Simulation summary

Q: What does PBE0-D3(BJ) give for the gas-phase reaction Ni(OAc)2 → Ni(OAc) + OAc (remark: a ground state's spin is unsure)?
A: The shortest Ni-O distance to the leaving group in the reactant geometry is 1.968 Å, the upper end of the range of Ni–O distances to the leaving ligand in the optimized reactant structure is 2.002 Å, the sum of Wiberg-Mayer bond orders to the leaving ligand is 0.60, the Bader fragment charge of the leaving ligand before dissociation is -0.64 e and the D$_{e}$ (frozen fragment geometries) is 420 kJ/mol.